CsZnSnCl5 in C2/c, 119Sn Mössbauer spectrum; r²SCAN+rVV10; δ(Sn) relative to CaSnO3 or SnO2: 4.35 mm/s; quadrupole splitting ΔE_Q of Sn: 0.90 mm/s; EFG V_zz (Sn): -10.8 ×10²¹ V/m²; asymmetry parameter η of the Sn EFG tensor: 0.28
Ba2IrO5 in Pnma, #62; r2SCAN; compression modulus: 90 GPa